Calculated properties

| compound | space group | functional | remark | result |
|---|---|---|---|---|
| In$_4$MgSr$_2$Zn$_3$ | P$\bar{4}$m2 | r2SCAN | - | mean Bader atomic volume of strontium 20.9 Å^3; mean Bader atomic volume of magnesium 8.3 Å^3; mean Bader atomic volume of zinc 22.8 Å^3; mean Bader atomic volume of indium 31.9 Å^3 |
| Au$_2$CaIn | P6$_3$/mmc | r2SCAN | metallic, and in good metals electrons carry most of the heat | B/G 2.55; P-wave velocity V$_P$ 3.38 km/s; transverse elastic wave velocity v$_t$ 1.72 km/s; average sound velocity 1.92 km/s; T$_D$ 204 K; minimum lattice thermal conductivity 0.48 W/(m K) |
| Ag$_6$F$_{12}$Ru | R$\bar{3}$ | r2SCAN shifted to the HSE06 gap | - | calculated absorption edge offset above E$_g$ 0.02 eV; energy at which direct absorption first reaches 10 per micrometre 0.21 eV; α$_{direct}$ at λ = 589 nm 6.6 per μm; ideal solar cell efficiency for a 0.5 μm thick absorber with direct absorption only 1.0 % |
| AtLaNa$_2$O$_6$ | R$\bar{3}$ | r2SCAN shifted to the HSE06 gap | - | energy at which direct absorption first reaches 1 per micrometre 3.08 eV; calculated absorption edge offset above E$_g$ 0.31 eV; energy at which direct absorption first reaches 10 per micrometre 3.42 eV; α$_{direct}$ at λ = 589 nm 0.00 per μm; ideal solar cell efficiency for a 0.5 μm thick absorber with direct absorption only 3.3 % |